Crystal	Case	Theory	Remark	Result
amorphous Ga2O3	O atom (bonded to 4 Ga at 1.94 to 2.30 Å), defect-free, quenched sample 1	LAK on r2SCAN geometries	such values missed their lab check; a learned potential made the glass	nuclear quadrupole coupling constant C_Q of ¹⁷O -3.43 MHz
amorphous In-Zn oxide (In:Zn = 1:2)	O atom (bonded to 1 In and 2 Zn; 1.58 Å from the defect) at interstitial H (charge +1; as a hydroxyl; nearest metals Zn at 2.4 Å, Zn at 2.6 Å, Zn at 2.6 Å, In at 2.7 Å and In at 2.8 Å)	LAK on r2SCAN geometries	such values missed their lab check; a learned potential made the glass	nuclear quadrupole coupling constant C_Q of ¹⁷O -3.79 MHz
amorphous In-Ga-Zn oxide (In:Ga:Zn = 2:1:2)	O atom (bonded to 2 In, 1 Ga and 1 Zn; 2.73 Å from the defect) at interstitial H (charge -1; as H on metal; nearest metals In at 1.8 Å, In at 2.0 Å, In at 3.0 Å, Ga at 3.0 Å and Zn at 3.2 Å)	DFT (r2SCAN)	such values missed their lab check; a learned potential made the glass; usually not the lowest form at this charge	nuclear quadrupole coupling constant C_Q of ¹⁷O -2.62 MHz; EFG asymmetry parameter η 0.71
non-crystalline In–Ga–Zn oxide with [In]:[Ga]:[Zn] = 10:1:1	O atom (bonded to 4 In at 2.10 to 2.37 Å), quenched structure 1, no defects	HSE06 on r2SCAN geometries	such values missed their lab check; a learned potential made the glass	nuclear quadrupole coupling constant C_Q of ¹⁷O 1.43 MHz
amorphous InGaZnO4 of low density (5.24 g/cm³)	O atom (bonded to 2 In, 1 Ga and 1 Zn; 3.75 Å from the defect) at an O vacancy (charge +2; the missing O was bonded to 2 Ga and 2 Zn; nearest metals Zn at 1.8 Å, Zn at 2.5 Å, Ga at 2.5 Å, Ga at 2.6 Å and Zn at 3.5 Å)	LAK on r2SCAN geometries	such values missed their lab check; a learned potential made the glass; includes a lasting rearrangement of the glass	nuclear quadrupole coupling constant C_Q of ¹⁷O -0.72 MHz
non-crystalline In–Ga–Zn oxide with [In]:[Ga]:[Zn] = 1:3:2	O atom (bonded to 2 Ga and 1 Zn; 3.86 Å from the defect) at an O vacancy holding one H (charge -1; as H on metal; the missing O was bonded to 1 In and 2 Ga; nearest metals Ga at 1.5 Å, Ga at 1.7 Å, In at 2.7 Å, Zn at 3.1 Å and In at 3.5 Å)	LAK on r2SCAN geometries	such values missed their lab check; a learned potential made the glass; metals trap two of the electrons, and in HSE06 such forms are almost never as stable as charge +1	nuclear quadrupole coupling constant C_Q of ¹⁷O 4.70 MHz
non-crystalline In–Ga–Zn oxide with [In]:[Ga]:[Zn] = 2:1:1	O atom (bonded to 2 In, 1 Ga and 1 Zn; 3.23 Å from the defect) at interstitial H (charge +1; as a hydroxyl; nearest metals Ga at 2.4 Å, In at 2.5 Å, Zn at 2.6 Å, In at 2.6 Å and Zn at 3.0 Å)	HSE06 on r2SCAN geometries	such values missed their lab check; a learned potential made the glass	nuclear quadrupole coupling constant C_Q of ¹⁷O -3.32 MHz
non-crystalline In–Ga–Zn oxide with [In]:[Ga]:[Zn] = 5:1:6	O atom (bonded to 2 In, 1 Ga and 1 Zn at 1.89 to 2.48 Å), quenched structure 4, no defects	r2SCAN with semicore states	such values missed their lab check; a learned potential made the glass	nuclear quadrupole coupling constant C_Q of ¹⁷O -2.78 MHz